DFT results

When ScRh<sub>2</sub>Sb<sub>2</sub> (Pmmn) is calculated with r²SCAN, the states at the Fermi level is 0.50 per eV per atom.